Simulation summary

Formula & Space group & Case & Functional & Remark & Result \\
\hline
TaNbAsP & Pmm2 & under biaxial strain of +1.5% in the (001) plane & revTPSS & doubtful & density of states within about 0.2 eV of the Fermi level 0.100 states/eV per atom \\
beta-MoGe2 & I4/mmm & - & r2SCAN+rVV10 & - & density of states within about 0.2 eV of the Fermi level 0.182 states/eV per atom; mean Fermi velocity 4.047 10⁵ m/s \\